Ba6S5 (space group C2/m)
functional: r2SCAN+rVV10
intraband plasma frequency: 1.94 eV
rms Fermi velocity ⟨v_F²⟩^(1/2): 3.73 ×10⁵ m/s
electrical resistivity times electron MFP: 50.8 ×10⁻¹⁶ Ω m²
smallest principal plasma frequency: 1.76 eV
maximum plasma frequency: 2.17 eV
resistivity–mean free path product along the best axis: 40.5 ×10⁻¹⁶ Ω m²

TlSe-type In$_{0.5}$Ga$_{0.5}$Se
functional: r2SCAN+rVV10
intraband plasma frequency: 1.69 eV
rms Fermi velocity ⟨v_F²⟩^(1/2): 6.22 ×10⁵ m/s
electrical resistivity times electron MFP: 120 ×10⁻¹⁶ Ω m²
smallest principal plasma frequency: 1.35 eV
maximum plasma frequency: 2.21 eV
resistivity–mean free path product along the best axis: 89.2 ×10⁻¹⁶ Ω m²

cubic SrPt$_4$Si$_{12}$ (space group Im-3, No. 204)
functional: r2SCAN
intraband plasma frequency: 3.87 eV
rms Fermi velocity ⟨v_F²⟩^(1/2): 4.33 ×10⁵ m/s
electrical resistivity times electron MFP: 15.4 ×10⁻¹⁶ Ω m²

Mg5Rh6As (space group Immm)
functional: r2SCAN
intraband plasma frequency: 4.58 eV
rms Fermi velocity ⟨v_F²⟩^(1/2): 6.20 ×10⁵ m/s
electrical resistivity times electron MFP: 15.1 ×10⁻¹⁶ Ω m²
smallest principal plasma frequency: 4.10 eV
maximum plasma frequency: 4.85 eV
resistivity–mean free path product along the best axis: 13.4 ×10⁻¹⁶ Ω m²